Computed values

Compound, Space group, Case, Theory, Remark, Result
tetragonal strontium titanate, -, "substitutional Mn impurity at the Ti site, charge 0, spin 3/2, about C1 symmetry, nucleus: Mn with 6 O at 1.86 to 1.96 Å, part of the defect and with the most spin", hybrid DFT (HSE06), "transition-metal guests' couplings missed their lab check; some of the distortion may be the host's own; its structure isn't quite that of the measured centre; the orbital term is left out, and may be large", principal value of A(⁵⁵Mn) with the smallest absolute value -125 MHz; intermediate-magnitude principal value of the ⁵⁵Mn hyperfine tensor -127 MHz; strongest principal component of the manganese-55 hyperfine interaction -128 MHz; ⁵⁵Mn A_iso (core-polarisation contribution) -248 MHz
Ta4N5, I4/m, Hf on Ta's site, PBEsol on r2SCAN geometries, not checked against measurements, "defect formation energy of dissolved Hf, chemical potentials fixed by bulk Hf and bulk Ta -1.20 eV"
the reaction CH3CH(CH3)OH* → CH3C(CH3)OH* + H* on Mo(110) precovered with 10.7 F per nm², -, 1.12 nm² cell, RPBE//rev-vdW-DF2, "the layer has a lower arrangement that the search missed; the barrier may be too high, as the path starts above the reactants' lowest state; the barrier may be too low, as DFT didn't follow the whole path; any barrier to entering the layer is left out", "transition-state level on the energy profile, with the gas-phase reactant as zero 1.14 eV"
Si–H bond-breaking reaction of the model silicon cluster Si(SiH3)(OH)2-H with NH2O⁻ in water, -, "3 additional explicit water molecules, 1 M etchant, associative mechanism", ωB97M-V/SMD//B3LYP-D4, this method missed its lab check; a lower path may exist, Gibbs free energy of activation ΔG‡ at 25 °C for the greatest climb from the reactants or any previously reached minimum 65.3 kJ mol⁻¹; lg(k/s⁻¹) per bond from Eyring theory at 25 °C and c(etchant) = 1 mol/L 1.4; base-10 logarithm of the second-order rate constant per bond in L/(mol·s) from the Eyring equation at 25 °C and infinite dilution 6.0
a-In-Zn-O (cation ratio In:Zn = 1:2), -, "O atom (bonded to 2 In and 1 Zn; 3.92 Å from the defect) at an O vacancy holding two H (charge +2; as one H on metal and a hydroxyl; the missing O was bonded to 1 In and 3 Zn; nearest metals Zn at 1.7 Å, In at 1.9 Å, Zn at 2.2 Å, Zn at 2.7 Å and In at 3.3 Å)", LAK on r2SCAN geometries, such values missed their lab check; a learned potential made the glass, C_Q(¹⁷O) 3.97 MHz
Si adatom on the Al-terminated Al3Ti(110) surface, -, "silicon coverage of 1.4 nm⁻², most stable position", BEEF-vdW on rescaled rev-vdW-DF2 geometries, "the same calculation in rev-vdW-DF2 missed its lab check on pure metals; metastable, as a structure with a displaced host atom lies lower", "adsorption energy of Si referenced to solid Si, negative if exothermic -0.02 eV"
a-Si3N4 with 4.3 NH2/nm² and 4.3 NH/nm², -, "etch step (*N)2(*NH)Si(NH2) + HF(g) → (*N)(*NH)SiF(NH2) + *NH (HF breaking the Si-N back bond (to *N)), four-coordinate Si site, Si-N = 1.71/1.71/1.81/1.85 Å in the initial state, 1.85 Å bond dissociates, 1.16 nm² periodic cell", RPBE//r2SCAN+rVV10, "r2SCAN+rVV10 missed its lab check on barriers; a higher saddle may lie on the way; its edge-sharing tetrahedra may be unusually reactive; one patch of a glass that a learned potential made; one site of one small amorphous model; the surface is metastable, as it has a lower form", "ΔE‡ relative to the adsorbed reactants 1.60 eV; transition-state energy relative to the separated reactants 1.05 eV; Ea,rev 2.80 eV; overall energy barrier (largest rise from any state to a later one) 1.60 eV"
O vacancy near the interface of SiO2 on relaxed Si0.5Ge0.5(001), -, "site in the amorphous SiO2 film, 3.1 Å off interface 1, CN = 2 (Si)", hybrid DFT (HSE06), one site in one model; one charge is only metastable; this method missed its lab check; includes rebonding, "1D configuration coordinate offset ΔQ, charge states +1/0 12.3 amu^½ Å"